| Formula | Space group | Method | Result |
|---|---|---|---|
| Ca2MnPaO6 | P21/c | HSE06 | computed band gap 3.5 eV |
| Sr2CoSbN | P4/mmm, no. 123 | r²SCAN | sizes of spin moments (with spin-orbit coupling, Co) 1.68 μB |
| MgW2Rh9 | P4/mmm, no. 123 | r²SCAN | reflectance (450 nm) 71 %; reflectance (550 nm) 66 %; reflectance (633 nm) 64 %; reflectance (650 nm) 65 % |
| ZnGa3Al2 | P-1, no. 2 | r²SCAN | permittivity at 633 nm (ε1) -38; permittivity at 633 nm (ε2) 34 |